DFT results

Formula, Symmetry, Method, Effective mass of electrons [m_0]
LiPbLaSe3, "P2_1/m, No. 11", r²SCAN+rVV10, 1.30
CsTl2Mn3Cl9, "R-3m, No. 166", r²SCAN+U+rVV10, 0.76